{"formula": "In3 Ni4 Sb1 Sn2", "sg": "P3m1, #156", "case": "in the Pd₄In₃Sn₂Sb lattice", "xc": "PBEsol", "density of states within about 0.2 eV of the Fermi level [states/eV per atom]": 0.446}
{"formula": "D019 WIr₃", "case": "-1.6% isotropic strain within the (112̄0) plane", "xc": "MS2", "density of states within about 0.2 eV of the Fermi level [states/eV per atom]": 0.518}
{"formula": "As1 Te1 U1", "sg": "P4/nmm, #129", "xc": "LDA", "density of states within about 0.2 eV of the Fermi level [states/eV per atom]": 2.716, "spin polarisation near the Fermi level [%]": 86.57, "largest spin moment on one atom [μB]": 1.909, "expt.": "As1 Te1 U1 (I4/mmm): ordered moment = 1.29 μB (for U, neutron diffraction)"}
{"formula": "Au1 Co1 Ti4", "sg": "P4/mmm, #123", "xc": "vdW-DF-cx", "density of states within about 0.2 eV of the Fermi level [states/eV per atom]": 0.652, "spin polarisation near the Fermi level [%]": -2.60, "largest spin moment on one atom [μB]": 0.444}
{"formula": "Au2 La1 Mg1 Zn2", "sg": "C2/m, #12", "xc": "r2SCAN", "density of states within about 0.2 eV of the Fermi level [states/eV per atom]": 0.563}
{"formula": "HfNb3C2P2", "sg": "P3m1", "xc": "r2SCAN+rVV10+SOC", "density of states within about 0.2 eV of the Fermi level [states/eV per atom]": 0.243}
{"formula": "BaPbAu2As2", "sg": "P-3m1", "case": "-0.8% biaxial strain in the (11-20) plane", "xc": "MVS", "density of states within about 0.2 eV of the Fermi level [states/eV per atom]": 0.119}
{"formula": "A15 triniobium aluminide", "sg": "Pm3̄n, #223", "case": "ε = -1.5% along [001], all other strain components zero", "xc": "TASK", "density of states within about 0.2 eV of the Fermi level [states/eV per atom]": 1.276}